Fm-3m Mg₂Sn (110)/Imma MgB₇ (010); r2SCAN+rVV10 with HSE06 band edges; valence offset (film less substrate) 1.41 eV; conduction offset (film less substrate) -0.70 eV
Pm-3m PrCd (111)/C2/c Nb₂O₅ (100); r2SCAN+rVV10 with HSE06 band edges (remark: this method failed a lab check: a barrier's change between two metals on one substrate; 4f levels left out); electron barrier 0.23 eV; hole barrier 3.88 eV
Ge/Si₀.₄₃₇₅Ge₀.₅₆₂₅, pseudomorphic on Si₀.₂₅Ge₀.₇₅(110); HSE06 with spin–orbit coupling; electron barrier from the first layer into the second -0.079 eV; hole barrier from the first layer into the second 0.391 eV; calculated first layer's gap 0.646 eV; calculated second layer's gap 0.958 eV
AlN (000-1) contacted by Ni₃Si; r2SCAN with HSE06 band edges (remark: this method failed its lab check); electron barrier 2.10 eV; hole barrier 3.51 eV
Fm-3m NbN (100) deposited on P-4m2 AlGaAs₂ (112) [zincblende (110)]; r2SCAN+rVV10; shortest distance across 2.68 Å; interface dipole -1.78 eV
Pnma Sb₂Se₃ (100) deposited on Pna2₁ CdP₂ (100); r2SCAN+rVV10; work of separation 0.33 J/m²; shortest distance across 2.71 Å; interface dipole -0.10 eV
R32 Ni3Se2(01-12) on Pca21 HfO2(110); r2SCAN+rVV10; shortest distance across 1.89 Å; interface dipole 0.54 eV
amorphous Si0.7Mg0.3O1.7 on GaN; dielectric-dependent PBE0 (remark: a learned potential made the glass); calculated insulator gap 8.444 eV
In0.25Ga0.75P/Al0.9375Ga0.0625As on GaAs(001); HSE06 with spin–orbit coupling; electron barrier from the first layer into the second -0.090 eV; hole barrier from the first layer into the second 0.140 eV; calculated first layer's gap 1.919 eV; calculated second layer's gap 1.968 eV
Pa-3 RuS2(100) on Fm-3m CaS(100); r2SCAN+rVV10; work of separation 1.08 J/m²; shortest distance across 2.69 Å; interface dipole 1.44 eV
Pm-3m TiRe (110) deposited on P6₃/mmc Lu (0001); r2SCAN+rVV10; work of separation 3.84 J/m²; shortest distance across 2.79 Å; contact potential 1.22 eV
I-42d MgSiAs₂ (110)/I-42d AgAlS₂ (110); r2SCAN+rVV10 with dielectric-dependent hybrid r2SCAN band edges (remark: not checked against measurements); valence offset (film less substrate) 1.45 eV; conduction offset (film less substrate) -0.38 eV